Simulation summary

Compound  Method  Shortest Ta–Ta interatomic distance [Å]
the Σ65 (11 3 0)[001] symmetric tilt grain boundary in bcc Ta  DFT-r2SCAN  2.63